## InGaZnO4 in the amorphous state, O atom (bonded to 1 In, 1 Ga and 1 Zn; 3.84 Å from the defect) at interstitial H (charge -1; as H on metal; nearest metals In at 1.8 Å, Zn at 2.0 Å, In at 2.2 Å, In at 2.7 Å and Zn at 2.8 Å)
HSE06 on r2SCAN geometries results
remark: such values missed their lab check; a learned potential made the glass; usually not the lowest form at this charge
nuclear quadrupole coupling constant C_Q of ¹⁷O: 5.21 MHz